Calculated properties

(100) TaZnAl surface [Amm2, No. 38]
functional: r²SCAN
remark: on the Ta side of (100), C next to Ta, O to Al and Ta
barrier to splitting adsorbed CO2 in r2SCAN: 0.18 eV
energy of CO2's fragments side by side in r2SCAN: -2.56 eV
transition-state energy for splitting CO2 in r2SCAN: -1.81 eV

(111) Fe6Sn23 surface [Fm-3m, No. 225]
functional: r²SCAN
remark: on (111), C next to Fe, O to Sn
barrier to splitting adsorbed CO2 in r2SCAN: 1.38 eV
barrier to splitting gaseous CO2 in r2SCAN: 1.296 eV
energy of CO2's fragments side by side in r2SCAN: -0.17 eV
transition-state energy for splitting CO2 in r2SCAN: 1.30 eV